Q: What does ωB97M-V//ωB97X-D3(BJ) give for the product complex of the gas-phase protolysis Cu(Me-amd) + HCl → CuCl + HMe-amd (singlet; HMe-amd: N,N'-dimethylacetamidine, Me-amd: N,N'-dimethylacetamidinate) (remark: not checked against measurements)?
A: The enthalpy at 298 K relative to the separated reactants is -269.6 kJ/mol.

Task: estimate the DFT (r2SCAN) result for an O atom (bonded to 1 In and 2 Ga; 2.84 Å from the defect) at an O vacancy (charge 0; the missing O was bonded to 1 In, 1 Ga and 1 Zn; nearest metals Ga at 1.4 Å, Zn at 2.0 Å, In at 2.0 Å, In at 3.3 Å and Zn at 3.4 Å) in amorphous oxide with a metal composition of In:Ga:Zn = 2:3:1 (remark: such values missed their lab check; a learned potential made the glass).
Answer: quadrupole coupling C_Q of ¹⁷O 6.51 MHz and field-gradient asymmetry η 0.18

Q: What does PBE0-D3(BJ)//ωB97X-D3(BJ) give for ion-pair dissociation of gaseous In(O₂CH) into In⁺ and O₂CH⁻ by electron impact (remark: not checked against measurements)?
A: The thermochemical threshold energy at 0 K is 6.79 eV.

Q: What does HSE06-D3(BJ)//r²SCAN+rVV10 give for the reaction Zn* + pyridine(g) → Zn(py)* (py = pyridine) at a top Zn atom (originally bonded to 4 F and 1 O) on fluorinated wurtzite ZnO (10-10) surface with an F coverage of 11.9 nm⁻² (1.34 nm^2 surface supercell) (remark: not checked against measurements; a state may be metastable; the surface is metastable, as it has a lower form)?
A: The reaction energy of the ligand's uptake is -1.13 eV.

Task: estimate the DFT (LDA) result for zinc and vanadium co-doped zinc blende AlN, 4.17 at.% Zn and 2.08 at.% V on the cation sublattice (zero stress, one Al₄₅Zn₂VN₄₈ special quasirandom structure (SQS)) (remark: not checked against measurements).
Answer: lattice constant a 4.352 Å

Q: What does DFT-PBEsol give for a random distribution of Al on the Cu sublattice of CuAl [C2/m, No. 12] (6% of Cu sites, equivalent to 3.0 per 100 total lattice sites)?
A: The density is 5.30 g/cm³ and the volume change from the perfect crystal with as many sites (uncertain by 0.5 points or more) is 1.5 %.

Task: estimate the r²SCAN+rVV10 result for O₂ adsorbed on monolayer WS₂ (freestanding) (adsorbed without dissociation, 0.72/nm²) (remark: not checked against measurements).
Answer: adsorption energy (negative if bound) -0.11 eV

Task: estimate the HSE06 on r²SCAN geometries result for a Ga atom (bonded to 4 O; 3.67 Å from the defect) at interstitial H (charge -1; as H on metal; nearest metals Ga at 1.6 Å, Zn at 2.4 Å, Ga at 3.0 Å, Ga at 3.2 Å and Zn at 3.3 Å) in a-GaZnO (Ga:Zn = 1:1) (remark: such values missed their lab check; a learned potential made the glass; usually not the lowest form at this charge).
Answer: quadrupole coupling C_Q of ⁷¹Ga 25.5 MHz

Q: What does a collision-limit estimate on CCSD(T)//PBE0-D3(BJ) give for the gas-phase reaction In(dmp) → In + dmp (dmp: 3-dimethylaminopropyl) (remark: not checked against measurements; spin-orbit coupling is treated only roughly)?
A: The log10 of an upper bound on the high-pressure rate constant in s⁻¹ (200 °C) is -9.6, the log10 of an upper bound on the high-pressure rate constant in s⁻¹ (300 °C) is -4.9 and the log10 of an upper bound on the high-pressure rate constant in s⁻¹ (400 °C) is -1.6.

Q: What does ωB97M-V//ωB97X-D3(BJ) give for the gas-phase dissociative ionization e⁻ + PH2(NEtMe) → PH2⁺ + NEtMe + 2 e⁻ (remark: not checked against measurements)?
A: The thermochemical threshold energy at 0 K is 12.48 eV.

Q: What does optB88-vdW//r²SCAN+rVV10 give for an inhibitor layer of aniline (bound by aniline + OH* → C6H6N* + H2O) on OH-terminated amorphous Al₂O₃ (7.2 OH nm⁻²) (simulation cell cross-section 1.11 nm²) (remark: r2SCAN+rVV10 missed its lab check on layers' densities and losses; one patch of a glass that a learned potential made; the slab has a lower form)?
A: The reaction energy per added molecule (from 0 to 0.9 per nm²) is 0.05 eV, the reaction energy per added molecule (from 0.9 to 1.8 per nm²) is 0.16 eV, the reaction energy per added molecule (from 1.8 to 2.7 per nm²) is 0.02 eV and the reaction energy per added molecule (from 2.7 to 3.6 per nm²) is 0.35 eV.

Q: What does transition-state theory on optB88-vdW//r²SCAN+rVV10 give for bis(ethylcyclopentadienyl)ruthenium adsorbed on a full inhibitor layer of trichloro(propyl)silane (bound by Si(nPr)Cl3 + H* → SiC3H7Cl2* + HCl; 2.6 per nm²), less one molecule per cell, on a-Si₃N₄ surface bearing 4.3 NH₂ groups and 4.3 NH groups per nm² (simulation cell cross-section 1.16 nm²) (remark: not checked against measurements; one patch of a glass that a learned potential made; the slab has a lower form; with estimated vibrations)?
A: The Arrhenius activation energy of molecular desorption (250 °C) is 0.88 eV, the log10 of the rate constant of molecular desorption in s⁻¹ (150 °C) is 7.7, the log10 of the rate constant of molecular desorption in s⁻¹ (250 °C) is 9.8 and the log10 of the rate constant of molecular desorption in s⁻¹ (350 °C) is 11.1.

Task: estimate the DFT (r2SCAN) result for an O atom (bonded to 3 Ga; 3.30 Å from the defect) at an O vacancy (charge 0; the missing O was bonded to 3 Ga; nearest metals Ga at 1.4 Å, Ga at 1.6 Å, Ga at 2.1 Å, Ga at 3.0 Å and Ga at 3.4 Å) in amorphous Ga2O3 (remark: not checked against measurements; a learned potential made the glass; with the core hole its sign may differ).
Answer: initial-state O 1s binding-energy shift (relative to its element's mean in the defect-free film) 0.70 eV and initial-state O 1s binding-energy shift (relative to the same atom without the defect) 0.06 eV

Task: estimate the RPBE ΔSCF on r²SCAN+rVV10 geometries result for a surface W atom (bonded to H and 10 W, and to Si of the adsorbate; level with the adsorbate-free surface's top heavy atom) beside reacted SiHCl3 (split into Cl2HSi (on W) and Cl (on W)) on pristine W(110) (coverage 0.88 × 10¹⁴ cm⁻²) (remark: its lab check passed, but had no case like this; other products may be lower).
Answer: core-level W 4f7/2 binding energy (from the Fermi level, calibrated to one measured line) 31.03 eV and core-level W 4f7/2 binding-energy shift (relative to the substrate's own line) -0.37 eV

Q: What does DFT (r2SCAN) give for interstitial H in amorphous In-Zn oxide (In:Zn = 1:1) (charge -1, with H bonded to In at 1.79 Å, and 2.86 Å from the nearest O) (remark: a learned potential made the glass; this method's wavenumbers just missed their lab check)?
A: The highest harmonic wavenumber of H is 1532 cm-1 and the Bader charge of H is -0.42 e.

Task: estimate the DFT (r2SCAN) result for an In atom (neighbours O at 2.10, 2.13, 2.14, 2.20 and 2.31 Å; nearest metal Ga at 3.01 Å; 2.21 Å from the defect) at an O vacancy (charge +2; the missing O was bonded to 1 In and 2 Ga; nearest metals In at 2.2 Å, Ga at 3.0 Å, Ga at 3.0 Å, Zn at 3.1 Å and Ga at 3.4 Å) in amorphous oxide with a metal composition of In:Ga:Zn = 1:1:2 (remark: such values missed their lab check, which had only other elements; a learned potential made the glass).
Answer: quadrupole coupling C_Q of ¹¹⁵In 241 MHz and field-gradient asymmetry η 0.80

Q: What does DFT (r2SCAN) give for an Al antisite on the Ru site in Ru₂Al₃ [I4/mmm, No. 139]?
A: The relaxation volume (125-site supercell) is 4.1 Å³.

Q: What does HSE06 on r²SCAN+rVV10 geometries give for a free-standing (010) film of 8 cation layers cut from polar orthorhombic (Pca21) HfO2 (polar axis c, bare) (remark: not checked against measurements; the k-mesh can miss a band edge)?
A: The electron affinity (from the bulk band edge, mean of both faces) is 2.39 eV.

Task: estimate the DFT (LDA) result for SrTiO₃ (perovskite) ((001) film at +3% biaxial strain, space group Ima2, pseudocubic axes a ≤ b, single domain at 0 K and fixed strain) (remark: the same calculation in r2SCAN+rVV10 missed its lab check; the cell is polar, so this may be a frozen ferroelectric's response; omits the quantum motion that keeps real SrTiO3 non-polar).
Answer: permittivity between fields of ±1 MV/cm (normal to the film) 61.4, polarization induced by 1 MV/cm (normal to the film) 5.35 μC/cm² and energy density stored at 1 MV/cm (normal to the film) 2.67 J/cm³

Task: estimate the r²SCAN ΔSCF on r²SCAN+rVV10 geometries result for a surface Ti atom (bonded to 7 Si, and to F and 2 C of the adsorbate; 0.2 Å above the adsorbate-free surface's top heavy atom) beside reacted hexafluorobutadiene (split into C4F3 (on Si and Ti) and 3 × F (on Ti)) on bare C54-TiSi2(001) (coverage 0.64 per nm²) (remark: its lab check passed, but had no case like this; the thin slab distorts; the surface is metastable, as it has a lower form; its calibration, in a metal, may not carry over; other products may be lower).
Answer: core-level Ti 2p3/2 binding energy (from the Fermi level, calibrated to one measured line) 454.53 eV

Q: What does HSE06-D3(BJ)//r²SCAN+rVV10 give for the reaction O-GaEt2* + H2O → O-GaEt(OH)* + C2H6 (co-reactant's ligand exchange; following O-H* + GaEt3 → O-GaEt2* + C2H6; the grafted Ga is bonded to two O of the surface) on amorphous InGaZnO₄ with a surface OH concentration of 6.9 per nm² (periodic surface cell, 1.16 nm²) (remark: not checked against measurements; one patch of a glass that a learned potential made; other bonds change too)?
A: The adsorption energy before reaction (negative if bound) is -0.80 eV.

Q: What does optB88-vdW//rev-vdW-DF2 give for the reaction Ti(N(CH3)2)4* → Ti(CH3NCH2)(N(CH3)2)3* + H* on Si-terminated TiSi(210) (axes b < c < a) (remark: this method puts whole depositions too far uphill)?
A: The reaction energy (each species adsorbed separately) is 0.19 eV.

Task: estimate the r²SCAN+rVV10 result for a shorted capacitor of polar (Pca21) Hf0.5Zr0.5O2 (111) between Ru(0001) electrodes (6 cation planes thick, ordered alloy, hcp Ru strained to fit the film, abrupt single-domain model, polarization counted from cubic fluorite, with 1/2 O removed and 1/2 N added for each outermost cation at its top interface, polarized toward the top interface, at the interface that the polarization points toward) (remark: not checked against measurements).
Answer: areal density of contacts from the film's N to the electrode's Ru 13.3 per nm², shortest length of contacts from the film's N to the electrode's Ru 2.04 Å, mean length of contacts from the film's N to the electrode's Ru 2.08 Å, areal density of contacts from the film's O to the electrode's Ru 2.2 per nm², shortest length of contacts from the film's O to the electrode's Ru 2.15 Å and mean length of contacts from the film's O to the electrode's Ru 2.15 Å

Q: What does DD-RSH-CAM give for B replacing O in quartz (SiO₂) [P3₂21, No. 154] (remark: the host's gap may be too wide)?
A: The transition level above valence band (0/-1) is 7.50 eV, the transition level below conduction band (0/-1) is 3.42 eV, the transition level above valence band (-1/-2) is 8.68 eV, the transition level below conduction band (-1/-2) is 2.25 eV, the transition level above valence band (-2/-3) is 10.15 eV and the transition level below conduction band (-2/-3) is 0.77 eV.

Task: estimate the DFT-PBEsol result for wurtzite GaN doped with 16.7% Y on the cation sites ((0001)-oriented film at +3% biaxial strain, single Ga₄₀Y₈N₄₈ special quasirandom structure, lowest unconstrained polarization-switching path found for 48 formula units) (remark: not checked against measurements).
Answer: switching barrier 72.3 meV per formula unit

Task: estimate the DFT (r2SCAN) result for an O atom (bonded to 1 In and 2 Ga; 3.93 Å from the defect) at an O vacancy holding one H (charge +1; as H on metal; the missing O was bonded to 1 In and 2 Ga; nearest metals Ga at 1.8 Å, Ga at 2.2 Å, In at 2.5 Å, Ga at 2.8 Å and In at 3.6 Å) in amorphous In-Ga oxide (In:Ga = 1:1) (remark: such values missed their lab check; a learned potential made the glass).
Answer: quadrupole coupling C_Q of ¹⁷O 6.15 MHz and field-gradient asymmetry η 0.47

Task: estimate the BEEF-vdW on rev-vdW-DF2 geometries result for an ordered monolayer of the phosphonic acid C11H26NO3P (R-PO(OH)2 → RPO3H* + ½ H2, R = 11-aminoundecyl) on pristine Ru(0001) (areal density 3.97 nm⁻², 1-molecule supercell) (remark: this kind of calculation missed its lab check; such changes were mostly too negative).
Answer: change in work function on coating -3.24 eV

Q: What does rev-vdW-DF2 give for solid Cu2(C6H10)2(C2O4) (C6H10 has SMILES CCC#CCC, C2O4 has SMILES O=C([O-])C(=O)[O-]) (molecular solid, P21/c, 2 f.u. per primitive cell)?
A: The mean Cu-O bond length is 1.993 Å, the mean Cu-C bond length is 1.938 Å, the shortest intermolecular C-C contact is 3.20 Å, the shortest intermolecular H-H contact is 2.20 Å, the shortest intermolecular O-H contact is 2.58 Å and the shortest intermolecular Cu-Cu contact is 3.15 Å.

Q: What does LAK ΔSCF on r²SCAN geometries give for a Hf atom (bonded to 7 O at 2.06 to 2.29 Å; 5.1 Å into the monoclinic HfO2(010) from the electrode's outer plane) in a stack of monoclinic HfO2(010) between Pt(111) electrodes (remark: atoms' shifts narrowly missed their lab check; one small model of the interface; the shift's zero is unsure by a few tenths of an eV; the frozen core made Hf's shifts 21% too large in test molecules)?
A: The core-level Hf 4f binding-energy shift (relative to the mean line 3 to 5.5 Å from the metal in the monoclinic HfO2(010)) is 0.29 eV.

Task: estimate the hybrid DFT (HSE06) result for the N interstitial in ordered Hf₀.₅Zr₀.₅O₂ [Pc, No. 7] (polar orthorhombic phase, Hf and Zr in alternate (001) planes, charge +2, spin 1/2, about C1 symmetry, nucleus: Hf with 7 O at 2.07 to 2.30 Å, 3.09 Å from the atom with the most spin) (remark: the isotropic part lacks core polarization).
Answer: principal ¹⁷⁷Hf hyperfine value (smallest in size) 21.0 MHz, principal ¹⁷⁷Hf hyperfine value (middle in size) 21.1 MHz and principal ¹⁷⁷Hf hyperfine value (largest in size) 30.7 MHz

Q: What does harmonic transition-state theory on rev-vdW-DF2 give for CH₃N(ads) → CH₂N(ads) + H(ads) on Ni-terminated δ-Ni₂Si(100) (axes b < a < c) (remark: this method missed its lab check on barriers)?
A: The log10 of the forward rate constant in s⁻¹ (200 °C) is 6.3, the log10 of the forward rate constant in s⁻¹ (300 °C) is 7.4, the log10 of the forward rate constant in s⁻¹ (400 °C) is 8.2 and the log10 of the backward rate constant in s⁻¹ (300 °C, per site at unit coverages) is 8.4.

Task: estimate the r²SCAN+rVV10 result for Li single atom on free-standing 1L h-BN with a 5-7-7-5 Stone-Wales defect (as-landed position, atom supplied from below) (remark: this method missed its lab check; the atom heals the defect).
Answer: height above the sheet's mid-plane -3.45 Å